Calculations on Ga<sub>2</sub>AlInAs<sub>3</sub>Sb (No. 8) with DFT-LDA yield a mixing energy relative to InGa<sub>3</sub>As<sub>3</sub>Sb and InAl<sub>3</sub>As<sub>3</sub>Sb in the Cm structure of 12.67 meV/atom.